First-principles data

HSE06 run on Na3AuTe2 (space group R-3c) finished: calculated bandgap = 2.8 eV
HSE06 run on K4Ce3PuS8 (space group R-3m) finished: calculated bandgap = 2.5 eV
r2SCAN+rVV10 run on C14H8MnN8 (space group C2/c) finished: calculated bandgap = 1.6 eV
HSE06 run on GeAs4Te7 (space group P-3m1) finished: calculated bandgap = 0.5 eV
r2SCAN+U run on Co2(PO4)Cl (space group C2/c) finished: calculated bandgap = 3.3 eV
HSE06 run on RaEu2NiO5 (space group Immm) finished: calculated bandgap = 2.5 eV
HSE06 run on Pt3Sb2 (space group P-3m1) finished: calculated bandgap = 0.0 eV
r2SCAN run on Ca3Ir2Ga2 (space group Pbcm) finished: calculated bandgap = 0.0 eV
r2SCAN+rVV10 run on Tl5IF4 (space group C2/m) finished: calculated bandgap = 2.0 eV
r2SCAN+rVV10 run on La3CSe2 (space group Fddd) finished: calculated bandgap = 0.0 eV
HSE06 run on Cs(NH3)2Te (space group C2/c) finished: calculated bandgap = 0.0 eV
HSE06 run on LiBaAuS2 (space group P2/c) finished: calculated bandgap = 2.6 eV
HSE06 run on KBrO3 (space group R3m) finished: calculated bandgap = 5.2 eV
r2SCAN run on Y2Pt7Al12 (space group P-6) finished: calculated bandgap = 0.0 eV
HSE06 run on Mg2AlTaN4 (space group Pmn21) finished: calculated bandgap = 4.7 eV
HSE06 run on AgSn2SbSe4 (space group P2/m) finished: calculated bandgap = 0.0 eV